Computed values

Q: What does WC give for trigonal Al2NP [P3m1] (at a pressure of 7.5 GPa)?
A: The computed band-gap energy is 0.00 eV.

Task: estimate the HSE06 result for Eu6STe5 [C2/m].
Answer: magnetization M 3.50 μB/atom

Q: What does PBEsol give for In2ZnHfN4 [Pm]?
A: The bulk modulus B is 141 GPa.

Task: estimate the PET-OMat-S (machine-learned potential) result for tetragonal TiNb2Ni2Ru [I4/mmm].
Answer: VRH shear modulus G 57.02 GPa, VRH Young's modulus 155.2 GPa, maximum phonon frequency at Γ (simulation cell) 319.5 cm-1, polycrystalline Poisson's ratio ν (Hill average) 0.361, longitudinal sound speed in the polycrystalline material 5.530 km/s and S-wave velocity of the polycrystalline material 2.581 km/s

Measurements on Ta5Si (phase not stated) find a formation enthalpy of -135 kJ/mol, or -0.234 eV/atom (298 K).
Task: estimate the r2SCAN result for rhombohedral Ta5Si [R-3m].
Answer: E_form -0.08 eV per atom

Task: estimate the r2SCAN+D3(BJ)-ATM result for BaTiP2S8 [P-3].
Answer: computed band-gap energy 0.96 eV

Q: What does PBEsol give for cubic V3In [Pm-3n]?
A: The lowest zone-center optical phonon frequency (negative if imaginary) is 75.25 cm-1.

Task: estimate the r2SCAN+SOC result for TaVPt2 [P4/mmm].
Answer: average volume per atom 15.0 Å³ per atom

Q: What does DD-r2SCANH give for triclinic Ga2Si2S3O3 [P1]?
A: The computed smallest valence-to-conduction band gap at the same k-point is 3.727 eV.

Q: What does HSE06 give for trigonal SnGe3C2 [P3m1] (remark: without LO-TO splitting)?
A: The top zone-centre optical mode is 681 cm-1.

Task: estimate the HSE06 result for orthorhombic Al5N3O3 [Pmm2].
Answer: lowest zone-center optical phonon frequency (negative if imaginary) 117.4 cm-1

Task: estimate the HISS result for tetragonal Ti5Cu3 [P-4m2].
Answer: magnetization M 0.73 μB/atom